{"formula": "TiSnS4", "sg": "P2/m", "case": "Nb substituting for Ti, 1 in 4", "xc": "PBE+D3(BJ)", "lattice constant a [Å]": 5.633, "lattice constant b [Å]": 3.511, "lattice constant c [Å]": 6.296, "mean distance from the doped site to its 6 nearest neighbours [Å]": 2.472, "change in volume per atom [%]": 1.387}
{"formula": "trigonal In3AsSb2(11-20) surface", "sg": "P3m1, No. 156", "case": "6.8 Å slab", "xc": "DFT (PBEsol)", "ionization energy [eV]": 4.72}